First-principles data

HSE06@PBE predicts that a sheet of BiSbS3 (on the lattice of BiSbSe3) (remark: doubtful) has an ionization energy of 6.7 eV. GGA-PBEsol gives a two-dimensional structure of tungsten disulfide (+1% in-plane uniaxial strain perpendicular to the shortest lattice vector) an ionization energy of 5.7 eV.